Simulation summary

Crystal  Symmetry  Case  Method  Remark  Result
Mo1 Ni1 P2  P63/mmc, hexagonal  -  r2SCAN + spin-orbit coupling  The undoped crystal's own electrons and holes change the coefficient by 10 μV/K or more up to 10²¹ per cm³ at 300 K, up to 10²¹ at 600 K and up to 10²¹ at 900 K, and the second set's often at heavier doping and lower temperature too. Those values, of which some even have their sign reversed, hang on the overlap, and on giving electrons and holes the same relaxation time. r2SCAN can close a real gap. HSE06 gives these bands no gap  intrinsic Seebeck coefficient at 300 K -1 μV/K; intrinsic Seebeck coefficient at 600 K -3 μV/K; intrinsic Seebeck coefficient at 900 K -5 μV/K
Ge1 S1 Se1  P21/c, monoclinic  -  r2SCAN + spin-orbit coupling  -  undoped electrical conductivity over relaxation time at 900 K 5.3e-05 ×10¹⁸ per Ω m s
Au1 Co1 Hf4  P4/mmm, tetragonal  -  r²SCAN  -  EFG V_zz (Au) -20.7 ×10²¹ V/m²; EFG asymmetry parameter η at the Au site 0.00
Ir1 Pt9 Rh2  P4/mmm, tetragonal  -  r2SCAN + spin-orbit coupling  -  anisotropy constant K -0.28 MJ/m³; MCA energy -0.077 meV per magnetic atom; spin magnetisation 0.16 T
Ca13 Pt2  P-1, triclinic  -  r²SCAN  -  EFG V_zz (Pt) 1.66 ×10²¹ V/m²; EFG asymmetry parameter η at the Pt site 0.53
C2 F3 Li1 N4 Pr2  C2/c, monoclinic  neutral missing Pr atom (v_Pr), Pr-rich  r²SCAN  -  defect formation energy 12.11 eV
a-Al–N (50 at.% Al and 50 at.% N)  -  Ir substitutional on Al (Ir_Al), mean over sites  HSE  this method missed its lab check in oxides; a learned potential made the glass  unrelaxed charge transition level from E_VBM, +2 → +1 in the +2 geometry 1.51 eV; vertical CTL (+2 → +1) depth from the CBM 1.99 eV; unrelaxed charge transition level from E_VBM, +1 → 0 in the +1 geometry 1.96 eV; vertical CTL (+1 → 0) depth from the CBM 1.56 eV; unrelaxed charge transition level from E_VBM, 0 → +1 in the 0 geometry 0.34 eV; vertical CTL (0 → +1) depth from the CBM 3.18 eV
Ga1 La3 N1  Cmcm, orthorhombic  -  r2SCAN+rVV10  -  NN La–N separation 2.56 angstrom; NN La–Ga separation 3.19 angstrom
Mo4 O16 Rb4 Th1  C2/c, monoclinic  native O interstitial (O_i), in the growth that favours it most  r2SCAN with HSE06 band edges  -  formation energy at the VBM for charge state +2 0.34 eV; formation energy at the VBM for charge state +1 0.48 eV
Cl5 Cs2 Ir1 O1  Cmcm, orthorhombic  -  r2SCAN+rVV10  -  highest NQR transition frequency for O 0.187 MHz
BN (boron nitride)  F-43m, cubic  -  r²SCAN  signs depend on the cell's orientation  EO coefficient r41 0.11 pm/V
Fe2 Pt1 W1  P4/mmm, tetragonal  -  r²SCAN  -  EFG V_zz (W) -0.95 ×10²¹ V/m²; EFG V_zz (Pt) 11.6 ×10²¹ V/m²; EFG asymmetry parameter η at the Pt site 0.00
Ge2 Ir2 La1 Mg1  P-3m1, trigonal  -  r²SCAN  -  EFG V_zz (Ir) 21.3 ×10²¹ V/m²; EFG asymmetry parameter η at the Ir site 0.00; absolute value of the nuclear quadrupole coupling constant of iridium 420 MHz; highest NQR transition frequency for Ir 210 MHz
As4 Cr3 V1  P2/m, monoclinic  -  r2SCAN + spin-orbit coupling  -  anisotropy constant K 0.042 MJ/m³; MCA energy 0.0089 meV per magnetic atom
Hg1 I1 Li1  Cmcm, orthorhombic  -  r2SCAN+rVV10  -  absolute value of the nuclear quadrupole coupling constant of mercury 117 MHz; highest NQR transition frequency for Hg 65.8 MHz
In1 Ir2 Ni1 Zn2 Zr3  Amm2, orthorhombic  193Ir Mössbauer spectrum  r²SCAN  -  QS(Ir) 5.00 mm/s; EFG V_zz (Ir) 32.2 ×10²¹ V/m²; EFG asymmetry parameter η at the Ir site 0.19
Ca1 O6 Sn2 Sr1  Pmn21, orthorhombic  p-type conduction  HSE06 + spin-orbit coupling  -  thermoelectric power at 300 K and a carrier density of 1e+18 cm⁻³ 694 μV/K; thermoelectric power at 300 K and a carrier density of 1e+19 cm⁻³ 496 μV/K; thermoelectric power at 300 K and a carrier density of 1e+20 cm⁻³ 301 μV/K; thermoelectric power at 300 K and a carrier density of 1e+21 cm⁻³ 132 μV/K
MgFeF5  P21/c  -  r2SCAN + spin-orbit coupling  -  anisotropy constant K 0.0031 MJ/m³; MCA energy 0.0016 meV per magnetic atom
Ag1 Bi1 P2 Se6  R-3, rhombohedral  I substitutional on Se (I_Se), site 18f at 0.0 0.37 0.63  HSE  further charges may be stable  transition level ε(+/-) measured from the VBM 1.08 eV; transition level ε(+/-) measured down from the CBM 0.96 eV
LiInW2O8 (lithium indium tungstate)  C2/c, monoclinic  -  r²SCAN  -  polaron-renormalized electron effective mass 9.3 mₑ; hole polaron effective mass 7.7 mₑ
Co1 Fe1 Mg1 O4  P4122, tetragonal  -  r2SCAN+U shifted to the HSE06 gap  -  direct absorption onset at α = 1 μm⁻¹ 3.66 eV; computed absorption onset relative to the band gap 0.13 eV; direct absorption onset at α = 10 μm⁻¹ 3.94 eV; direct-transition absorption coefficient α(589 nm) 0.00 per μm; ideal solar cell efficiency for a 0.5 μm thick absorber with direct absorption only 0.7 %
Ag1 Cd1 Cu1 Si1 Te4  I-4, tetragonal  Mn substitutional on Cu (Mn_Cu), in the growth that favours it most  r2SCAN+rVV10 with HSE06 band edges  further charges may be stable  E_form (E_F at midgap) 0.70 eV
Au1 Ir1 La2 Zn4  Amm2, orthorhombic  197Au Mössbauer spectrum  r²SCAN  -  QS(Au) 3.07 mm/s; EFG V_zz (Au) 29.0 ×10²¹ V/m²; EFG asymmetry parameter η at the Au site 0.04
apatite-type Sr5V3O12Br  -  at 300 K  r²SCAN  -  frequency below which phonons contribute 50% of κ_L in 100 nm grains 51 cm-1